Computed values

When the reaction CH3* → CH2* + H* on Si-terminated TaSi2(10-12) precovered with 7.9 CH3 per nm² (1.53 nm² cell) is calculated with optB88-vdW//rev-vdW-DF2 (remark: the same calculation in rev-vdW-DF2 missed its lab check on clean surfaces' barriers; the layer has a lower arrangement that the search missed; the surface itself rearranges; the layer rearranges into a higher form than its reference, and a lower one may exist), the transition-state destabilisation relative to the clean surface, both energies referenced to the gas (positive = less stable) is 0.60 eV.
When an O atom (bonded to 4 Zn; 2.75 Å from the defect) at an O vacancy with one H 2.5 Å away (charge -1; as H on metal; the missing O was bonded to 1 Ga and 2 Zn; the metals nearest to the vacant site are Zn at 1.3 Å, Ga at 1.7 Å, Ga at 2.8 Å, Zn at 2.9 Å and Zn at 3.4 Å) in amorphous mixed oxide of indium, gallium and zinc in the atomic proportions 1:3:6 is calculated with r2SCAN (remark: such values missed their lab check; a learned potential made the glass; metals trap two of the electrons, and in HSE06 such forms are almost never as stable as charge +1), the ¹⁷O QCC (C_Q) is 2.81 MHz and the electric field gradient asymmetry parameter is 0.86.
We ran r2SCAN on a calcium–nitrogen defect pair (CaY–NO) in cubic Y2O3 (charge +2, C1 symmetry, atom: the defect's N, with 1 O, 1 Ca and 2 Y as neighbours) and found that its Einstein wavenumber ν̃_E in the stiffest direction with the remaining atoms held fixed is 1038 cm⁻¹, its Einstein wavenumber along the intermediate principal axis (all other atoms fixed) is 313 cm⁻¹ and its Einstein wavenumber along the softest principal axis (all other atoms fixed) is 195 cm⁻¹.
We ran r²SCAN ΔSCF on r²SCAN+rVV10 geometries on an O atom (bonded to 3 Ir of the surface) of the adsorbed product of the step MoO2Cl2 → MoOCl2* + O* on bare Ir(111) (coverage 0.98 per nm²) (remark: not checked against measurements; the product may have lower forms) and found that its O 1s BE shift (after adding the work function of the surface without adsorbates, reference: O attached to Mo in MoO2Cl2 vapor) is -2.73 eV, its O 1s BE shift, initial-state part (adsorbate-free surface WF added, reference: O bonded to Mo in gas-phase MoO2Cl2) is 0.79 eV and its electronic relaxation part of the work-function-corrected oxygen 1s XPS shift vs. O attached to Mo in MoO2Cl2 vapour (Φ of the adsorbate-free surface added) is -3.52 eV.
We ran r2SCAN on an O atom (bonded to 1 In and 3 Zn; 3.23 Å from the defect) at an O vacancy with one H 2.3 Å away (charge -1; as H on metal; the missing O was bonded to 1 In and 3 Zn; the metals nearest to the vacant site are In at 1.9 Å, Zn at 2.0 Å, Zn at 2.2 Å, Zn at 2.2 Å and In at 3.0 Å) in amorphous oxide of In and Zn in the atomic ratio 1:1 (remark: such values missed their lab check; a learned potential made the glass; it may ionize in a larger cell; metals trap two of the electrons, and in HSE06 such forms are almost never as stable as charge +1) and found that its ¹⁷O QCC (C_Q) is 2.46 MHz and its electric field gradient asymmetry parameter is 0.66.
When the reaction SiCl3* → SiCl2* + Cl* (decomposition of an adsorbed fragment; the group's Cl moves to a surface Ge atom that is two bonds from its site, and its Si atom bonds to a surface Ge atom that is two bonds from its site) at the two atoms of one dimer (Ge-SiCl3 and Ge-Cl) on otherwise bare Ge(001)-(2×1) (2.56 nm² cell) is calculated with HSE06-D3(BJ)//r²SCAN+rVV10 (remark: not checked against measurements; a state with two lone dangling bonds may have a lower, spin-polarized form), the reaction energy is 0.49 eV.
We ran r²SCAN+rVV10 on the reaction FeCl2* + PMe3(g) → FeCl2(PMe3)* at the added Fe atom (originally bonded to 4 Fe) on Fe(110) surface with an adatom (1.44 nm² cell) (remark: not checked against measurements; a ligand lies nearer to the terrace than to the adatom; a state may be metastable) and found that its reaction energy of the ligand's uptake is -1.80 eV.
We ran CCSD(T)//ωB97X-D3(BJ) on gaseous WO2Et2 (name: diethyldioxotungsten) (remark: not checked against measurements) and found that its vertical ionisation energy (VIE) is 10.13 eV, its adiabatic ionization potential with rearrangement of the cation is 9.44 eV, its EA_vert is 0.54 eV, its adiabatic electron affinity (AEA) is 1.25 eV and its vertical detachment energy of the anion is 1.82 eV.
We ran HSE06 on r²SCAN+rVV10 geometries on Pca2₁ Hf0.5Zr0.5O2 with 3.12% Ba on cation sites, compensated by vacancies on 1.56% of O sites ((001) film at +3% biaxial strain, one quasi-random Zr16Hf15BaO63 cell, lowest unconstrained path found for polarization reversal in 32 formula units) (remark: not checked against measurements) and found that its polarization switching barrier is 45.5 meV per formula unit.
When vacancy-mediated migration of molybdenum in orthorhombic IrSi (space group Pnma) (on Ir's site, paired with a vacancy of Ir, axes b < a < c, rich limits set by the pure elements or spontaneous vacancies, ignoring other compounds) is calculated with r2SCAN (remark: this method missed its lab check; an upper bound; diffusion in real samples may be far faster), the activation energy for diffusion including vacancy formation in the iridium-rich limit is 4.52 eV and the activation energy for diffusion including vacancy formation in the silicon-rich limit is 3.06 eV.
We ran r2SCAN on a phosphorus–vacancy defect pair (PS–VMo) in 2H-MoS2 (space group P6_3/mmc) (2H polytype, at the measured lattice, charge -3, C1 but nearly Cs symmetry, local vibrational mode: the highest of 2, mainly a stretch of S-P) (remark: the structure may be metastable in r2SCAN) and found that its ω_harm is 522 cm⁻¹ and its harmonic frequency with ³⁴S substituted for ³²S at a site 2.08 Å from the defect's P is 515 cm⁻¹.
We ran ωB97X-D3(BJ) on gaseous SnF(hmds) (name: (bis(trimethylsilyl)amido)fluorotin) and found that its Hirshfeld charge q(Sn) is 0.51 e, its Hirshfeld charge q(F) is -0.31 e and its Hirshfeld charge on the bis(trimethylsilyl)amido ligand is -0.20 e.
When a free-standing (011) slab of polar orthorhombic (Pca21) HfO2 with 8 cation layers (polar axis c, with 1 × (O replaced by 2 Cl) on each face per 37 Å² cell) is calculated with one-shot HSE06 on r²SCAN+rVV10 orbitals and geometries (remark: not checked against measurements; includes the effect of the field from its faces' net charge; the bare film is only metastable; it may have no barrier to the lower form; only metastable), the energy of the exchange reaction between the bare film and HCl, evolving H2O, per O replaced by 2 Cl (negative if exothermic) is -2.285 eV.
When the protolytic elimination of C2H6 from Al(C2H5)2(CH3O) + CH3OH to form Al(C2H5)(CH3O)2 in the gas phase is calculated with transition-state theory with Eckart tunneling on PBE0-D3(BJ)//ωB97X-D3(BJ) (remark: the same calculation in ωB97M-V missed its lab check on rates; overstated, as the saddle lies below the reactants), the log10(k_∞/cm³ molecule⁻¹ s⁻¹) at 100 °C is -11.7, the log10(k_∞/cm³ molecule⁻¹ s⁻¹) at 200 °C is -12.4, the log10(k_∞/cm³ molecule⁻¹ s⁻¹) at 300 °C is -12.8 and the log10(k_∞/cm³ molecule⁻¹ s⁻¹) at 400 °C is -13.0.
We ran r²SCAN molecular dynamics on the recoil ejection of Ti from the surface of pristine TiN(100) after an uptake of 22.4 O atoms nm⁻² (kick along the outward normal to the Ti atom, which has 5 Ti-O bonds to the surface and lies 2.15 Å below the highest atom, 0.71 nm² cell at 0 K, one trajectory after a recoil of 14.77 eV) and found that its ΔPE at 7.18 fs is 2.16 eV, its ΔPE at 15.03 fs is 3.31 eV, its ΔPE at 22 fs is 3.91 eV, its ΔPE at 31.2 fs is 6.23 eV, its ΔPE at 41.99 fs is 8.23 eV and its ΔPE at 53.05 fs is 9.51 eV.
We ran TASK on an O vacancy near the interface of orthorhombic Hf0.5Zr0.5O2(100) on amorphous SiO2 (5.7 Å into the amorphous SiO2 from interface 1) (remark: one site in one model; includes a wider rearrangement of the stack; the same calculation in HSE06 missed its lab check) and found that its (+2/0) charge transition level above the VBM of orthorhombic Hf0.5Zr0.5O2 is 3.11 eV.